DFT results

At the GGA-PBEsol level, the neutral Sn vacancy in Ti5In2Sn in I4/mmm, #139 (40 atoms per supercell) shows a density of states within about 0.4 eV of the Fermi energy of 1.102 states/eV per atom.
At the HSE level, Ru-site Co (14-fold site) in NbRu2RhAl2 in P4mm, #99 (substitution level 1/8) shows a density of states within about 0.4 eV of the Fermi energy of 0.352 states/eV per atom.
At the optB88-vdW level, Nb5Te4 in I4/m, #87 shows a density of states within about 0.4 eV of the Fermi energy of 0.658 states/eV per atom.
At the MS1 level, Pd-site Zn in Ca4PdAg in P4/mcc, #124 (substitution level 1/4) shows a density of states within about 0.4 eV of the Fermi energy of 0.671 states/eV per atom.
According to r²SCAN+D3(BJ), InSb3SeTe5 in R3m, #160 has a density of states within about 0.4 eV of the Fermi energy of 0.127 states/eV per atom.
At the GGA-PBEsol level, neutral Ti on the Sc site in Sc3Ti5N8 in R-3m, #166 (32 atoms per supercell) shows a density of states within about 0.4 eV of the Fermi energy of 0.364 states/eV per atom.
According to HSEsol, Pd3Ag in Cmmm, #65 has a density of states within about 0.4 eV of the Fermi energy of 0.692 states/eV per atom.
At the r²SCAN level, Cr substituting for Ti in AlB2-type TiB2 in P6/mmm (12.5% Cr) shows a density of states within about 0.4 eV of the Fermi energy of 0.202 states/eV per atom, a spin polarization near the Fermi level of 27.98 %, a total magnetization of the cell of 1.745 Bohr magnetons and a maximum local spin moment of 1.922 Bohr magnetons.
At the WC level, Zr2Ta3Fe in R-3m, #166 shows a density of states within about 0.4 eV of the Fermi energy of 0.859 states/eV per atom.
According to GGA-PBEsol, NiAl2O4 in I41/amd has a density of states within about 0.4 eV of the Fermi energy of 0.430 states/eV per atom, a spin polarization near the Fermi level of -99.95 % and a maximum local spin moment of 1.530 Bohr magnetons.
According to GGA-PBEsol, Ga-site Ge in AgZnGa in P3m1, #156 (substitution level 1/9) (remark: doubtful) has a density of states within about 0.4 eV of the Fermi energy of 0.336 states/eV per atom.
At the HSEsol level, S-site N (site 4 of 4) in In3GaS4Te2 in Cm, #8 (substitution level 1/12) shows a density of states within about 0.4 eV of the Fermi energy of 0.085 states/eV per atom.
According to r²SCAN+SOC, Hf substituting for Zr in ZrIr2In in P4/mmm (1 in 8) has a density of states within about 0.4 eV of the Fermi energy of 0.358 states/eV per atom.
At the SOGGA level, Sb-site Pb in NiSnSb in R-3m, #166 (substitution level 1/8) shows a density of states within about 0.4 eV of the Fermi energy of 0.517 states/eV per atom.
According to r²SCAN, Au-site Ag in AuCu2 in P6_3/mmc, #194 (8.33% Ag substitution) has a density of states within about 0.4 eV of the Fermi energy of 0.302 states/eV per atom.
According to r²SCAN+SOC, Pt8Cu in I4/mmm, #139 has a density of states within about 0.4 eV of the Fermi energy of 1.126 states/eV per atom.
According to HSE, Mg3AuN in Pm-3m has a density of states within about 0.4 eV of the Fermi energy of 0.267 states/eV per atom.
At the GAM level, the neutral Ta vacancy (next to 14 Ta) in Ta7Mo in R-3m, #166 (32 atoms per supercell) shows a density of states within about 0.4 eV of the Fermi energy of 1.152 states/eV per atom.
According to GGA-PBEsol, the neutral Zr vacancy in ZrCu4Zn in F-43m, #216 (24 atoms per supercell) has a density of states within about 0.4 eV of the Fermi energy of 0.489 states/eV per atom.
At the HSE level, a neutral H interstitial in Zr5Ge3 in Fmmm (32-atom cell) shows a density of states within about 0.4 eV of the Fermi energy of 0.659 states/eV per atom.
At the HISS level, AuCu5Zn2 in Pbam, #55 shows a density of states within about 0.4 eV of the Fermi energy of 0.204 states/eV per atom.
According to GGA-PBEsol, N-site O in antiperovskite Cr3GaN in Pm-3m, #221 (substitution level 1/8) has a density of states within about 0.4 eV of the Fermi energy of 1.046 states/eV per atom.
At the r²SCAN level, a neutral Mg interstitial in Mg2Ni3In3 in P6_3/mcm, #193 (32 atoms per supercell) shows a density of states within about 0.4 eV of the Fermi energy of 0.308 states/eV per atom.
According to r²SCAN, neutral In on the Zn site in CaZnIn in P31m, #157 (27 atoms per supercell) has a density of states within about 0.4 eV of the Fermi energy of 0.522 states/eV per atom.